1. Al₃Cu₂ (P3̄m1, no. 164), (112̄0)-oriented single crystal, current direction [0001], completely diffuse boundary scattering at the surfaces: r2SCAN + a Boltzmann size-effect model (remark: not checked against measurements; its bulk resistivity comes from a calculation that missed its lab check) resistivity of a 5 nm wide square wire at 295 K 40.3 uOhm cm, resistivity of a 10 nm wide square wire at 295 K 24.3 uOhm cm, resistivity of a 20 nm wide square wire at 295 K 16.0 uOhm cm
2. non-crystalline InGaZnO₄ formed by cooling at 270 kelvin per picosecond, O atom (bonded to 2 In and 1 Zn at 1.94 to 2.07 Å), melt-quench model no. 5, without defects: r²SCAN (remark: such values missed their lab check; a learned potential made the glass) electric quadrupole coupling constant C_Q of the O-17 nucleus 3.74 MHz, η_Q 0.53
3. zircon-type HfO₄Si, C interstitial defect: HSE (remark: a lower state may be missing; the host's gap may be too narrow; this method missed its lab check) charge-state transition level (4+/2+) referenced to the VBM 3.13 eV, charge-state transition level (4+/2+) under the CBM 4.08 eV, charge-state transition level (2+/0) referenced to the VBM 3.51 eV, charge-state transition level (2+/0) under the CBM 3.70 eV, charge-state transition level (0/1−) referenced to the VBM 4.21 eV, charge-state transition level (0/1−) under the CBM 3.00 eV
4. wurtzite-structure AlN with an overall cation-site In fraction of 25% and the dopants placed only in every other basal plane, Al₃₆In₁₂N₄₈ supercell, zero stress, monodomain: HSE (remark: not checked against measurements) elastic stiffness coefficient c11 (Voigt notation) 340 GPa, elastic stiffness coefficient c12 (Voigt notation) 129 GPa, elastic stiffness coefficient c13 (Voigt notation) 105 GPa, elastic stiffness coefficient c33 (Voigt notation) 359 GPa, elastic stiffness coefficient c44 (Voigt notation) 94 GPa
5. surface reaction CH₃C(ads) → CH₃(ads) + C(ads) on Si-terminated PtSi(011) (lattice constants b < a < c): rev-vdW-DF2 (remark: not checked against measurements; the surface itself rearranges) ΔE_r (each adsorbed species calculated separately) 0.38 eV
6. gas-phase dissociative electron attachment e⁻ + AlMe(OSiMe3) → AlMe + OSiMe3⁻: r2SCAN-D4//ωB97X-D3(BJ) (remark: not checked against measurements) 0 K thermochemical threshold energy 1.58 eV
7. gaseous OtBu⁻, anion of: tert-butoxyl radical: ωB97M-V//ωB97X-D3(BJ) spin multiplicity of the ground state 1
8. titanium-doped ZrO₂, monoclinic P21/c polymorph, 3.12% cation-site doping, zero external stress, random alloy modelled by one Zr₃₁TiO₆₄ SQS: r2SCAN+rVV10 (remark: not checked against measurements) B_H 167 GPa, isotropic aggregate shear modulus, (G_V + G_R)/2 92 GPa
9. RP-phase Sr₂TiO₄, I4/mmm phase under (001) epitaxial strain to match SrRuO₃: GGA-PBEsol (remark: not checked against measurements) lowest Γ-point optical phonon frequency (28-atom cell, no LO-TO splitting) 62 1/cm, highest optic-mode wavenumber at the Brillouin-zone centre (cell of 28 atoms, LO–TO splitting omitted) 792 1/cm
10. amorphous indium-zinc oxide (1:3 In:Zn), In atom (bonded to 6 O; 3.89 Å from the defect) at an O vacancy (charge 0; the missing O was bonded to 2 In and 2 Zn; nearest metals Zn at 1.6 Å, In at 2.0 Å, Zn at 2.2 Å, In at 2.6 Å and Zn at 2.7 Å): r²SCAN (remark: not checked against measurements; a learned potential made the glass; it may ionize in a larger cell; with the core hole its sign may differ) initial-state indium 1s core-electron binding energy minus its mean value in the film without defects -0.19 eV, initial-state contribution to the In 1s binding energy shift, referenced to the same atom with no defect present 0.05 eV
11. bare (100)-oriented TiN surface, recoil ejection of N from the surface, kick 25° from the outward normal at a random open azimuth to the N atom, which has 5 N-Ti bonds to the surface and is outermost, 0.71 nm² cell at 0 K: r2SCAN+rVV10 on r2SCAN geometries (remark: not checked against measurements) unrelaxed removal energy of neutral N (all atoms fixed) 8.49 eV
12. α-Al₂O₃, C-on-Al substitution, lowest-energy configuration for each charge state: DD-r2SCAN (remark: not checked against measurements) defect relaxation volume in charge state +1 at E_F = E_VBM 1.9 Å³, relaxation volume at charge +1, Fermi level at the bottom of the conduction band 10.0 Å³, biaxial strain coefficient of the formation energy ((001) plane, tensile strain positive) in charge state +1, Fermi energy at the valence-band maximum 145 meV/%, ∂E_form/∂ε for [100] uniaxial loading with free lateral relaxation, tensile strain positive, charge +1, Fermi energy at the VBM 51 meV/%
13. exchange reaction InF₃(g) + SiH₂Cl₂(g) → InClF₂(g) + SiH₂ClF(g): ωB97M-V//ωB97X-D3(BJ) (remark: not checked against measurements) reaction enthalpy ΔH_r (298 K) -105.3 kJ/mol, molar Gibbs energy change on reaction at 100 °C and a pressure of 1 bar -109.7 kJ/mol, molar Gibbs energy change on reaction at 200 °C and a pressure of 1 bar -110.7 kJ/mol, molar Gibbs energy change on reaction at 300 °C and a pressure of 1 bar -111.8 kJ/mol, molar Gibbs energy change on reaction at 400 °C and a pressure of 1 bar -112.7 kJ/mol
14. O diffusion into the Al-terminated θ-CuAl₂(001) surface, most weakly bound O adatom at a coverage of 5.5 atoms/nm² (4 per cell), the rest remaining adsorbed, from its most stable surface site to its most stable subsurface site within 2.15 Å of the surface: RPBE on rescaled rev-vdW-DF2 geometries (remark: not checked against measurements) overall energy barrier without zero-point correction 1.87 eV
15. dissociative attachment process e + WO₂H → H⁻ + WO₂ in the gas phase: CCSD(T)//ωB97X-D3(BJ) (remark: not checked against measurements; some of this molecule's thresholds have a large triples correction) 0 K thermochemical threshold energy 2.52 eV
16. zinc blende Al0.75Sc0.25N with compensating vacancies on 4.17% of the cation sites and compensating vacancies on 4.17% of the N sites, stress-free, one quasi-random Al34Sc12N46 cell: GGA-PBEsol cell parameter a 4.476 Å
17. amorphous In-Ga-Zn oxide (In:Ga:Zn = 2:3:1), O atom (bonded to 1 In and 2 Ga; 2.86 Å from the defect) at an O vacancy holding two H (charge +2; as one H on metal and a hydroxyl; the missing O was bonded to 2 In, 1 Ga and 1 Zn; nearest metals Ga at 1.8 Å, In at 2.2 Å, Zn at 2.5 Å, In at 2.5 Å and In at 3.6 Å): r²SCAN (remark: such values missed their lab check; a learned potential made the glass) electric quadrupole coupling constant C_Q of the O-17 nucleus 4.48 MHz, η_Q 0.54
18. Ba₃Cd₂Sb₄ (C2/m, no. 12), structure optimized with r2SCAN, axes chosen so that a > c > b: r2SCAN + spin-orbit coupling + Boltzmann transport with a constant mean free path (remark: not checked against measurements; without dispersion, so weakly bound layers or chains may lie too far apart; its Fermi surface is small, so slight doping could change this greatly) transverse Lorentz-force magnetoresistance Δρ/ρ (mean over three axes, B × MFP = 100 T nm) 6.1 %, transverse Lorentz-force magnetoresistance Δρ/ρ (mean over three axes, B × MFP = 1000 T nm) 190 %, longitudinal orbital MR ratio [ρ(B) − ρ(0)]/ρ(0) at Bℓ = 100 T nm, three-axis mean 2.3 %, longitudinal orbital MR ratio [ρ(B) − ρ(0)]/ρ(0) at Bℓ = 1000 T nm, three-axis mean 31 %
19. monoclinic O₂Zr (P2₁/c, no. 14), In-on-Zr substitution, direction-averaged, q = -1, n_def = 1e20 cm⁻³, carrier-phonon scattering not included: HSE06 (partly with r2SCAN force constants) + T-matrix and Boltzmann transport (remark: the same calculation in r2SCAN missed its lab check on dopants that give free carriers; the defect's scattering is probably a little low; the host's anharmonic force constants fit less well than usual) lattice thermal conductivity κ_L at 200 K 16.3 W/(m K), lattice thermal conductivity κ_L at 400 K 7.81 W/(m K), lattice thermal conductivity κ_L at 600 K 5.44 W/(m K)
20. clean Cu(111) surface, RuO4 adsorbed on a full inhibitor layer of acetylacetone (enol) (bound by Hacac → C5H7O2* + ½ H2; 2.7 per nm²), cell footprint 1.48 nm²: transition-state theory on optB88-vdW//r2SCAN+rVV10 (remark: not checked against measurements; the inhibitors move aside, over an unknown barrier; with estimated vibrations) Arrhenius desorption activation energy of the intact molecule at 250 °C 3.14 eV, log10 of the molecular desorption rate constant in s⁻¹ at 150 °C -20.4, log10 of the molecular desorption rate constant in s⁻¹ at 250 °C -13.2, log10 of the molecular desorption rate constant in s⁻¹ at 350 °C -8.4
21. gas-phase dissociation ZrCpCl2⁻ → ZrCl2⁻ + Cp: ωB97M-V//ωB97X-D3(BJ) (remark: not checked against measurements; a ground state's spin is unsure) E_diss at 0 K 4.17 eV
22. amorphous SiO2 with 4.1 OH per nm², reaction OH* + Si(OH)(OtBu)3 → C12H27O4Si* + H2O (Si(OH)(OtBu)3 = tris(tert-butoxy)(hydroxy)silane), 1.45 nm² cell: r2SCAN+rVV10 (remark: this method missed its lab check on barriers; one patch of a glass that a learned potential made; the slab has a lower form) E_a from the adsorbed state 1.49 eV, transition-state energy relative to the separated reactants -0.05 eV
23. pseudomorphic tantalum on gold (111), 3 atomic layers: r2SCAN+rVV10 work function 5.10 eV, shortest distance between the first layer and substrate Au atoms 2.85 Å, Bader atomic charge averaged over the first layer 0.38 e, absolute value of the Hirshfeld-projected spin moment per atom, top layer 0.00 Bohr magnetons, d-band center (ε_d) of the topmost layer relative to E_F 1.23 eV
24. RuTi (Pm-3m), Mo migration by the vacancy mechanism, on Ru's site, paired with a vacancy of Ru: PBEsol on r2SCAN geometries (remark: not checked against measurements; an upper bound; activation energies built on it missed their lab check) migration barrier in all three dimensions 4.22 eV, peak energy of the highest impurity–vacancy exchange step, measured from the most strongly bound impurity–vacancy pair 3.86 eV